DFT results

According to revPBE, a sheet of BiSb3Te6 has an ionisation energy of 4.89 eV.

At the optB86b-vdW level, a two-dimensional crystal of PtSnS2Te2 (remark: doubtful) shows an ionisation energy of 4.49 eV.

According to HSE06@PBE, a two-dimensional crystal of BiSbTe3 (remark: doubtful) has an ionisation energy of 5.22 eV.

According to PBEsol, a two-dimensional crystal of Sn2HfSSe5 has an ionisation energy of 5.88 eV.

According to HSE06, a two-dimensional crystal of ZrSe2 (zirconium(IV) selenide) (keeping the PtSe2 lattice) has an ionisation energy of 5.92 eV.

At the HSE06@PBE level, a sheet of PbZrBr6 (-1.5% biaxial strain in its plane) shows an ionisation energy of 7.51 eV.

According to HSE06@PBE, a sheet of PtSe2 (+1% uniaxial strain in its plane, at right angles to a shortest lattice vector) has an ionisation energy of 6.05 eV.

According to rSCAN, a sheet of SnGeSeTe (remark: doubtful) has an ionisation energy of 4.00 eV.

At the PBEsol level, a sheet of GeTe shows an ionisation energy of 4.66 eV.

At the PBE level, a two-dimensional crystal of GaTe (gallium monotelluride) (uniaxial strain of +3% in the sheet plane, transverse to the shortest primitive vector) shows an ionisation energy of 5.26 eV.

At the HSE06+D3(BJ) level, a two-dimensional crystal of Bi2CdSe4 (keeping the PbBi2Se4 lattice) shows an ionisation energy of 6.21 eV.

According to HSE06@PBE, a two-dimensional crystal of LaOBiS2 has an ionisation energy of 5.54 eV.

According to MS2, a two-dimensional crystal of SnGeS4 (uniaxial strain of +2% in the sheet plane, transverse to the shortest primitive vector) has an ionisation energy of 6.81 eV.

According to r2SCAN, a two-dimensional crystal of RbI (rubidium iodide) has an ionisation energy of 5.89 eV.

According to rSCAN, a two-dimensional crystal of ScSbS3 (remark: doubtful) has an ionisation energy of 6.90 eV.

At the HSE06@PBE level, a two-dimensional crystal of ZrHf2S3Se3 (ε = +2% along the shortest lattice translation, zero transverse strain) shows an ionisation energy of 6.36 eV.

According to PBE, a sheet of CdSnCl6 has an ionisation energy of 7.98 eV.

At the HSEsol level, a sheet of ScTeCl (-2% uniaxial strain along a shortest lattice vector) shows an ionisation energy of 7.64 eV.

At the PBEsol level, a two-dimensional crystal of Sb4Se3Te3 (biaxial in-plane strain ε = -1.5%) shows an ionisation energy of 5.00 eV.

At the PBEsol level, a two-dimensional crystal of BiSn3Sb5Te12 shows an ionisation energy of 4.89 eV.

At the WC level, a sheet of GeS shows an ionisation energy of 4.61 eV.

At the PBE level, a two-dimensional crystal of TiZr3S8 shows an ionisation energy of 6.32 eV.

At the HSE06@PBE level, a two-dimensional crystal of InI (indium monoiodide) shows an ionisation energy of 5.28 eV.

According to PBE+D3, a two-dimensional crystal of AsP (biaxial in-plane strain ε = -0.75%) has an ionisation energy of 4.41 eV.

According to HSE06@PBE, a two-dimensional crystal of Mo2S3Se has an ionisation energy of 5.88 eV.

According to PBEsol, a two-dimensional crystal of SnGeHf2O6 (biaxial in-plane strain ε = +1.5%) (remark: doubtful) has an ionisation energy of 5.84 eV.

At the HSE06 level, a two-dimensional crystal of SnZrS2Se2 shows an ionisation energy of 6.58 eV.

At the HSE06@PBE level, a two-dimensional crystal of LiNbCl6 (lithium hexachloroniobate) shows an ionisation energy of 8.44 eV.

At the HSE06@PBE level, a two-dimensional crystal of In4Se3S (remark: doubtful) shows an ionisation energy of 6.42 eV.

According to PBEsol, a two-dimensional crystal of In6Se5S (remark: doubtful) has an ionisation energy of 6.07 eV.

According to HSE06@PBE, a two-dimensional crystal of Mo3WS8 (ε = +4.5% along the shortest lattice translation, zero transverse strain) has an ionisation energy of 5.91 eV.

According to PBE+D3(BJ), a two-dimensional crystal of BiSb3Se3Te3 (remark: doubtful) has an ionisation energy of 5.67 eV.